Calculated properties

We ran r2SCAN+D3(BJ) on Zr3S4Te2 [P-3m1] and found that its DOS near EF (about ±0.2 eV) is 0.207 states/eV per atom. When MnFe4Co4Ni [P4mm] (-3% axial strain in the [110] direction) is calculated with r2SCAN meta-GGA, the DOS near EF (about ±0.2 eV) is 0.864 states/eV per atom, the spin polarization P close to the Fermi level is -57.77 % and the highest spin magnetic moment among all atomic sites is 3.067 μ_B. We ran DFT (PBEsol) on MoRh [P4/mmm] (-2.4% biaxial strain in the (001) plane, other dimensions held) and found that its DOS near EF (about ±0.2 eV) is 0.505 states/eV per atom, its average Fermi velocity is 7.618 10⁵ m/s, its strain energy per atom is 37.14 meV atom⁻¹ and its mean in-plane stress σ∥ (positive = tensile) is -18.49 GPa. We ran HSE06 hybrid DFT on LaIr2Ga2 [I4/mmm] and found that its DOS near EF (about ±0.2 eV) is 0.365 states/eV per atom, its G_Hill is 65.91 GPa, its VRH-averaged elastic modulus E is 168.4 GPa, its elastic modulus C11 is 226.6 GPa, its elastic modulus C12 is 92.49 GPa and its elastic modulus C13 is 79.20 GPa.